Computed values

According to DD-PBE0 on HSE06 geometries, C on Al's site in alpha-Al2O3 (R-3c) (charge 0, spin 1/2, about C3 symmetry, nucleus: Al with 6 O at 1.83 to 1.97 Å, 2.95 Å from the atom with the most spin, mean of 3 alike) (remark: the isotropic part lacks core polarization) has an isotropic component of the aluminum-27 hyperfine interaction of 5.61 MHz and a ²⁷Al dipolar hyperfine coupling b (A_∥ = a_iso + 2b) of 0.96 MHz.